Calculated properties

We ran rev-vdW-DF2 on InBi2Te2Se2Cl (Cm) (remark: doubtful: it includes the strain energy of another functional's geometry) and found that its ΔE_mix vs. C2/m Bi2InSe4Cl and C2/m Bi2InTe4Cl is 17.03 meV atom⁻¹.